{"compound": "Rb₂O₈IBr", "space_group": "I4̄m2, No. 119", "system": "same cell size and shape as Cs₂O₈IBr", "method": "M11-L", "calculated smallest direct gap [eV]": 3.551}
{"compound": "Ge₂Bi₂Te₅", "space_group": "Cm, No. 8", "method": "HSE12", "calculated smallest direct gap [eV]": 0.671}
{"compound": "Tl2NiV3O8", "space_group": "R-3m", "method": "PBE+U", "volume [Å³ per atom]": 12.9}
{"compound": "CaZrPI", "space_group": "R3m, No. 160", "method": "DFT-r2SCAN", "mean Fermi velocity [10⁵ m/s]": 1.688}